First-principles data

DFT (r2SCAN) predicts that the (10-1) surface of SrGa2O4 (P21/c) (ending in half a plane of Sr over 2 O) has an outward displacement of the outermost Sr atoms relative to the slab centre of -0.29 angstrom.